DFT results

When an O atom (bonded to 2 In, 1 Ga and 1 Zn; 3.03 Å from the defect) at an O vacancy (charge 0; the missing O was bonded to 3 Ga; nearest metals Ga at 1.2 Å, Ga at 1.7 Å, Ga at 3.0 Å, Zn at 3.1 Å and Ga at 3.5 Å) in amorphous In-Ga-Zn oxide (In:Ga:Zn = 1:4:1) is calculated with LAK on r2SCAN geometries (remark: such values missed their lab check; a learned potential made the glass), the ¹⁷O quadrupole coupling C_Q (eQV_zz/h) is 2.42 MHz. We ran HSE06 on r2SCAN geometries on an O atom (bonded to 3 In and 1 Zn at 2.08 to 2.34 Å) in a-InGaZnO (In:Ga:Zn = 4:1:1) (no defects, quench #5) (remark: such values missed their lab check; a learned potential made the glass) and found that its ¹⁷O quadrupole coupling C_Q (eQV_zz/h) is -2.99 MHz. We ran LAK on r2SCAN geometries on an O atom (bonded to 3 Ga; 2.76 Å from the defect) at an O vacancy (charge 0; the missing O was bonded to 1 Ga and 2 Zn; nearest metals Ga at 1.4 Å, Zn at 1.5 Å, Zn at 1.8 Å, Ga at 3.3 Å and Ga at 3.4 Å) in amorphous ternary oxide containing gallium and zinc in a mole ratio of 1 to 1 (remark: such values missed their lab check; a learned potential made the glass) and found that its ¹⁷O quadrupole coupling C_Q (eQV_zz/h) is 4.63 MHz. When an O atom (bonded to 3 In and 1 Zn; 3.42 Å from the defect) at an O vacancy (charge 0; the missing O was bonded to 3 In; nearest metals In at 1.6 Å, In at 1.7 Å, In at 2.0 Å and In at 3.8 Å) in amorphous In-Zn oxide (In:Zn = 5:1) is calculated with r2SCAN (remark: such values missed their lab check; a learned potential made the glass), the ¹⁷O quadrupole coupling C_Q (eQV_zz/h) is 2.18 MHz and the ηQ is 0.55. When an O atom (bonded to 2 In and 1 Zn; 2.76 Å from the defect) at an O vacancy with one H 2.1 Å away (charge -1; as H on metal; the missing O was bonded to 3 In and 1 Zn; the metals nearest to the vacant site are Zn at 1.7 Å, In at 1.7 Å, In at 2.1 Å, In at 2.6 Å and Zn at 3.6 Å) in a-InGaZnO (In:Ga:Zn = 2:1:2) is calculated with r2SCAN (remark: such values missed their lab check; a learned potential made the glass; it may ionize in a larger cell; metals trap two of the electrons, and in HSE06 such forms are almost never as stable as charge +1), the ¹⁷O quadrupole coupling C_Q (eQV_zz/h) is 5.31 MHz and the ηQ is 0.29. We ran LAK on r2SCAN geometries on an O atom (bonded to 4 In; 2.83 Å from the defect) at an O vacancy holding two H (charge +2; as one H on metal and a hydroxyl; the missing O was bonded to 4 In; nearest metals In at 2.1 Å, In at 2.1 Å, In at 2.4 Å, In at 2.6 Å and In at 3.5 Å) in amorphous In2O3 (remark: such values missed their lab check; a learned potential made the glass) and found that its ¹⁷O quadrupole coupling C_Q (eQV_zz/h) is 1.30 MHz. We ran r2SCAN on an O atom (bonded to 2 In and 2 Zn at 2.00 to 2.16 Å) in a-InGaZnO (In:Ga:Zn = 2:1:3) (no defects, quench #7) (remark: such values missed their lab check; a learned potential made the glass) and found that its ¹⁷O quadrupole coupling C_Q (eQV_zz/h) is 2.94 MHz and its ηQ is 0.22. When an O atom (bonded to 1 Ga and 2 Zn; 3.54 Å from the defect) at interstitial H (charge -1; as a hydroxyl; nearest metals Zn at 2.5 Å, Zn at 2.5 Å, Zn at 2.6 Å, Zn at 2.6 Å and Zn at 2.9 Å) in amorphous ternary oxide containing gallium and zinc in a mole ratio of 1 to 5 is calculated with HSE06 on r2SCAN geometries (remark: such values missed their lab check; a learned potential made the glass; it may ionize in a larger cell; metals trap two of the electrons, and in HSE06 such forms are almost never as stable as charge +1; includes a lasting rearrangement of the glass), the ¹⁷O quadrupole coupling C_Q (eQV_zz/h) is 5.57 MHz. When an O atom (bonded to 1 In and 3 Zn at 1.93 to 2.18 Å) in amorphous ternary oxide containing indium and zinc in a mole ratio of 1 to 3 (no defects, quench #7) is calculated with r2SCAN (remark: such values missed their lab check; a learned potential made the glass), the ¹⁷O quadrupole coupling C_Q (eQV_zz/h) is -1.43 MHz and the ηQ is 0.84. We ran HSE06 on r2SCAN geometries on an O atom (bonded to 3 Ga at 1.82 to 2.03 Å) in amorphous Ga2O3 (defect-free, quenched sample 8) (remark: such values missed their lab check; a learned potential made the glass) and found that its ¹⁷O quadrupole coupling C_Q (eQV_zz/h) is 5.07 MHz. When an O atom (bonded to 4 Zn; 2.61 Å from the defect) at an O vacancy holding two H (charge +2; as one H on metal and a hydroxyl; the missing O was bonded to 1 In and 3 Zn; nearest metals Zn at 1.9 Å, Zn at 2.0 Å, In at 2.2 Å, Zn at 2.2 Å and Zn at 2.8 Å) in amorphous In-Zn oxide (In:Zn = 1:2) is calculated with r2SCAN (remark: such values missed their lab check; a learned potential made the glass), the ¹⁷O quadrupole coupling C_Q (eQV_zz/h) is -2.54 MHz and the ηQ is 0.35. When an O atom (bonded to 2 In and 1 Zn; 3.57 Å from the defect) at an O vacancy (charge +2; the missing O was bonded to 1 In and 3 Zn; nearest metals Zn at 2.2 Å, In at 2.3 Å, Zn at 2.3 Å, Zn at 2.9 Å and Zn at 3.7 Å) in amorphous In-Ga-Zn oxide (In:Ga:Zn = 5:1:6) is calculated with HSE06 on r2SCAN geometries (remark: such values missed their lab check; a learned potential made the glass; includes a lasting rearrangement of the glass), the ¹⁷O quadrupole coupling C_Q (eQV_zz/h) is 4.53 MHz.